{"compound": "SiH₂CH₃(ads) → CH₃(ads) + SiH₂(ads) on PtSi(011) with Si termination, axes b < a < c", "method": "optB88-vdW//rev-vdW-DF2", "remark": "not checked against measurements", "energy change of the surface reaction, each species adsorbed on its own [eV]": -0.26}
{"compound": "In-Ga-O in the amorphous phase (In:Ga at. ratio 3:1)", "system": "O atom (neighbours Ga at 2.02 Å (which has 4 O), In at 2.16 Å (5 O), In at 2.22 Å (5 O), In at 2.26 Å (5 O); 2.65 Å from the defect) at an O vacancy (charge +1; the missing O was bonded to 4 In; nearest metals In at 2.2 Å, In at 2.3 Å, In at 2.3 Å, In at 2.4 Å and In at 3.6 Å)", "method": "HSE06 on r2SCAN geometries", "remark": "not checked against measurements; a learned potential made the glass; it may ionize in a larger cell; this form is never the stable one in HSE06", "isotropic component of the ¹⁷O hyperfine tensor [MHz]": -69.1, "smallest-magnitude principal value of the ¹⁷O hyperfine tensor [MHz]": -61.3, "intermediate-magnitude ¹⁷O A-tensor principal component [MHz]": -62.5, "¹⁷O hyperfine principal value (largest in magnitude) [MHz]": -83.6}
{"compound": "Cu(111) (clean surface)", "system": "Si atom (in Cl5Si2; bonded to 2 Cl and Si, and to 3 Cu of the surface) of reacted Si2Cl6 (split into Cl5Si2 (on Cu) and Cl (on Cu)), adsorbed at a surface density of 1.14 × 10¹⁴ per cm²", "method": "r2SCAN on r2SCAN+rVV10 geometries", "remark": "other products may be lower", "Si Bader charge (ground state) [e]": 1.48, "net Bader charge of the core-ionized silicon atom, core-hole charge included [e]": 0.48, "ΔN_Bader of the adsorbate (core-hole state minus ground state, overestimates charge transfer)": 0.99}
{"compound": "CuAu-I Ga₀.₅Al₀.₅As", "system": "aluminum-site lithium (Li_{Al}), atomically ordered alloy", "method": "r²SCAN", "nearest-neighbour Li–As distance, charge state 0 [Å]": 2.39, "displacement of Li from the lattice site in charge state 0 [Å]": 0.02, "nearest-neighbour Li–As distance, charge state -1 [Å]": 2.42, "displacement of Li from the lattice site in charge state -1 [Å]": 0.00, "nearest-neighbour Li–As distance, charge state -2 [Å]": 2.41, "displacement of Li from the lattice site in charge state -2 [Å]": 0.02}
{"compound": "P42/nmc-phase Hf₀.₇₅Zr₀.₂₅O₂ (tetragonal)", "system": "σ = 0, single SQS configuration, Hf₂₄Zr₈O₆₄", "method": "HSE", "smallest of the three pseudocubic lattice parameters [Å]": 5.062, "intermediate pseudocubic lattice parameter [Å]": 5.062, "pseudocubic long-axis length [Å]": 5.190}
{"compound": "ordered Hf₀.₅Zr₀.₅O₂", "space_group": "P-1", "system": "zirconium-site gadolinium (Gd_{Zr}), atomically ordered alloy", "method": "r²SCAN", "nearest-neighbour Gd–O distance, charge state +1 [Å]": 2.19, "displacement of Gd from the lattice site in charge state +1 [Å]": 0.19, "nearest-neighbour Gd–O distance, charge state 0 [Å]": 2.19, "displacement of Gd from the lattice site in charge state 0 [Å]": 0.12}
{"compound": "4H-carborundum", "system": "silicon-site cadmium (Cd_{Si}), global-minimum configuration found for each charge state", "method": "r²SCAN", "remark": "not checked against measurements", "relaxation volume in charge state 0 [Å3]": 10.3, "rate of change of formation energy with (001) in-plane biaxial tensile strain at charge 0 [meV/%]": -199, "strain derivative of the defect formation energy under uniaxial tension along [100], charge state 0 [meV/%]": -80}
{"compound": "reaction Ir(Cp)* + O* → Ir* + cyclo[CH(O)CHCHCHCH]* on Ir(211)", "method": "harmonic transition-state theory on optB88-vdW//rev-vdW-DF2", "remark": "the same calculation in rev-vdW-DF2 missed its lab check on barriers; the saddle is only one stage's, and another may be higher; a much lower path may exist; DFT didn't follow the whole path", "log10 of the forward rate constant in s⁻¹ at 200 °C, per site at unit coverages": -10.4, "log10 of the forward rate constant in s⁻¹ at 300 °C, per site at unit coverages": -6.3, "log10 of the forward rate constant in s⁻¹ at 400 °C, per site at unit coverages": -3.5, "log10 kb (s⁻¹ per site, unit coverages) at 300 °C": 2.4}